Computed values

* pristine Mo(110) surface, etch step CHF3(g) → CHF2 (on 3 Mo) + F (on 3 Mo) (CHF3 breaking its C-F bond), 1.12 nm² surface cell: rev-vdW-DF2//r²SCAN+rVV10 (remark: not checked against measurements) activation energy from the adsorbed state 0.86 eV, energy of the TS referenced to the separated reactants 0.72 eV, E_a,rev 2.49 eV, overall barrier (largest rise from any state to a later one) 0.86 eV
* pristine Ru(0001), reaction FC6H4NH2 → C6H5FN* + H* (by C-H scission), 1.01 nm² supercell: r²SCAN+rVV10 (remark: this method missed its lab check on barriers) activation barrier from the adsorbed state 0.91 eV, transition-state energy referenced to the reactants at infinite separation -2.44 eV
* a-Al2SiO5, reaction Si-O + H2O → Si-OH + H-O of one molecule with one Si-O bond, at one 1.57 Å bond chosen for a low-energy saddle point, where the Si under attack has 4 O neighbours and the leaving O has 1 Si and 1 Al, its other bond lying at 147° to this one: r²SCAN+rVV10 (remark: barely checked against measurements; a learned potential made the glass; other bonds change too; probably about 0.2 eV too low, to judge by coupled cluster on molecules; the search is unsure in glasses with a metal; includes the molecule's move from another atom, where it may react more easily; the attacked bond doesn't fully break) activation energy relative to the molecule's lowest-energy state next to the bond 0.67 eV
* dried a-SiO2 substrate with strained Si exposed at the surface and free OH at 1.4 groups/nm², reaction GeH4 → GeH3* + H* (opening one of the surface's Si-O bonds), 1.45 nm² supercell: r²SCAN+rVV10 (remark: this method missed its lab check on barriers; one patch of a glass that a learned potential made; the slab has a lower form) activation barrier from the adsorbed state 0.57 eV, transition-state energy referenced to the reactants at infinite separation 0.27 eV
* hydrogen-passivated silicon (001) 2×1 surface at +1.5% strain parallel to the surface, reaction Ge (second layer) + Si (top layer) → Ge (top layer) + Si (second layer) (direct exchange between the top two layers; the two bonded atoms swap places directly, with no adatom or vacancy to help), 2.44 nm² surface cell: RPBE//r²SCAN+rVV10 (remark: not checked against measurements; a bare dimer is flat rather than buckled in some state; on this stretched face a flat dimer may be lower) activation energy 3.51 eV, reverse reaction barrier 3.41 eV
* Pt(111) with a terrace F coverage of 0.9 nm⁻², etch step *PtF2 + *F → PtF3(g) (the Pt is an adatom, and takes F from the terrace), 1.07 nm² surface cell: r²SCAN+rVV10 (remark: not checked against measurements; its electronic state is in doubt) activation energy 0.68 eV, barrier for the reverse step, starting from the adsorbed products 0.99 eV
* bare W(110), reaction C5H7O2* + H2 → Hacac + H* at a full inhibitor layer of acetylacetone (enol) (bound by Hacac → C5H7O2* + ½ H2; 2.7 per nm²), 1.48 nm² cell: optB88-vdW//r²SCAN+rVV10 (remark: r2SCAN+rVV10 missed its lab check on layers' densities and losses) activation barrier from the adsorbed state 0.70 eV, transition-state energy referenced to the reactants at infinite separation 0.63 eV, maximum activation energy from any minimum along the reaction path 1.62 eV, reaction energy before product desorption, relative to the separated reactants -0.09 eV, ΔE_r for non-interacting reactants going to non-interacting products 2.12 eV, product desorption energy 2.21 eV
* clean Ge(001)-(2×1), reaction 2 P (top layer) → P2(g) + a dimer vacancy (desorption of a group V dimer) at the two atoms of one dimer (bare P and bare P), 2.56 nm² surface cell: r²SCAN+rVV10 (remark: not checked against measurements; no saddle was found) activation energy 4.29 eV